DFT results

TaNb3O8 in Cmmm, (010) surface, 7.0 Å film by r²SCAN → average nearest-neighbor distance ⟨d$_{NN}$⟩ 1.944 Å, extent of the slab's atomic coordinates along the surface normal 6.518 Å, shortest interatomic distance 1.878 Å
rocksalt YSb in Fm$\bar{3}$m by r²SCAN → N(E) within ~0.2 eV of E$_{F}$ 0.111 states/eV per atom
orthorhombic barium calcium zinc nitride (BaCa$_{3}$Zn$_{2}$N$_{4}$) in Amm2, C at the N position (CN) (site 2 of 4), site fraction 1/12 by SevenNet-l3i5 (machine-learned potential) → substitution energy E$_{sub}$ 2.86 eV
In3Ga2AlN6 in Cm, neutral Ga-on-In antisite (site 1 of 3), 36-atom cell by r²SCAN → average nearest-neighbor outward relaxation at the defect site -0.156 Å, displacement d$_{max}$ of the most displaced host atom 0.165 Å
PdNiGe2 in Pmc21, (010) surface, 11.9 Å film by LDA → N(E) within ~0.2 eV of E$_{F}$ 0.450 states/eV per atom
orthorhombic yttrium aluminum oxide (YAlO$_{3}$) in Imma, La at the Y position (LaY), site fraction 1/8 by LDA (remark: doubtful: it includes the strain energy of another functional's geometry) → substitution energy E$_{sub}$ 0.29 eV
trigonal tungsten molybdenum nitride (WMoN$_{2}$) in P3m1, Sb at the W position (SbW) (site 2 of 2), site fraction 1/8 by AM05 → N(E) within ~0.4 eV of E$_{F}$ 0.464 states/eV per atom
trigonal cobalt nickel silicide (CoNi$_{2}$Si$_{6}$) in P$\bar{3}$m1, (11$\bar{2}$0)-oriented surface, 7.6 Å thick film by PET-OMat-S (machine-learned potential) → surface energy per unit area 1.37 J/m2
monoclinic zirconium titanium hydride (ZrTi$_{2}$H$_{3}$) in Pm, Sn at the Ti position (SnTi) (site 2 of 2), site fraction 1/8 by GGA-PBE → average distance from the dopant site to its 4 nearest neighbors 2.990 Å, relative change in volume per atom -1.852 %
monoclinic GeSi$_{2}$O$_{6}$ in C2 by HSEsol → calculated maximum gap around the Fermi energy 6.619 eV, calculated E$_{gap}$ (HOMO-LUMO) 6.619 eV
pyrochlore La2Ti2O7 in Fd-3m, Nb substituting for Ti, 1 in 8 by GGA-PBEsol → substitution energy E$_{sub}$ 1.59 eV
α-Al$_{2}$O$_{3}$ in R$\bar{3}$c, (10$\bar{1}$1)-oriented surface, 9.9 Å thick film by GGA-PBEsol (remark: doubtful: it includes the strain energy of another functional's geometry) → surface energy per unit area 2.36 J/m2; vs experiment: Al2O3 (R-3c): mean surface energy 1 J/m² (from equilibrium with liquid nickel, sessile drop)
orthorhombic cobalt nickel silicide (CoNiSi) in Pnma, (100)-oriented surface, 4.9 Å thick film by GGA-PBEsol → average nearest-neighbor distance ⟨d$_{NN}$⟩ 2.269 Å, extent of the slab's atomic coordinates along the surface normal 4.017 Å, shortest interatomic distance 2.221 Å
rhombohedral vanadium chromium telluride (V$_{3}$CrTe$_{6}$) in R$\bar{3}$ by PET-OMat-S (machine-learned potential) → cell volume per atom 24.9 A^3/atom
tetragonal lithium gallium sulfide (LiGaS$_{2}$) in I$\bar{4}$2d, (110)-oriented surface, 10.0 Å thick film by optB88-vdW (remark: doubtful: it includes the strain energy of another functional's geometry) → surface energy per unit area 0.68 J/m2
SrMn2P2 in P-3m1 by LDA → magnetic moment 0.60 μB per atom
CsCl-type CoSi, Pt at the Co position (PtCo), x_Pt = 25% by GGA-PBEsol → total magnetic moment per cell 0.871 μ_B, maximum site-projected spin moment 0.281 μ_B
monoclinic W$_{2}$S$_{3}$Se in Pm by rev-vdW-DF2 (remark: doubtful: it includes the strain energy of another functional's geometry) → enthalpy of formation -0.92 eV per atom
NbSe2 in P63/mmc, neutral Se vacancy, 24-atom cell, Nb-rich by PET-OMAD-S (machine-learned potential) (remark: doubtful: it includes the strain energy of another functional's geometry) → defect formation enthalpy ΔH$_{f}$ 1.33 eV
monoclinic cobalt niobium oxide (CoNbO$_{4}$) in C2/m, (100)-oriented surface, 11.5 Å thick film by GGA-PBE (remark: doubtful: it includes the strain energy of another functional's geometry) → surface energy per unit area 1.38 J/m2
GeSi3 in Cmcm, (110) surface, 6.3 Å film, hydrogen-capped by GGA-PBEsol → ionization energy 4.79 eV
trigonal SrGaSiH in P3m1 by GGA-PBEsol → calculated E$_{g}$ 0.37 eV
monoclinic SnGeS$_{2}$Se$_{2}$ in C2/m, two-dimensional structure, 1-layer by rev-vdW-DF2 → conduction band minimum below the vacuum level 5.83 eV
HfTiO4 in Pmma, N substituting for O (next to 3 Hf), 12.5% N by LDA (VWN) → total magnetic moment per cell 1 μ_B, maximum site-projected spin moment 0.540 μ_B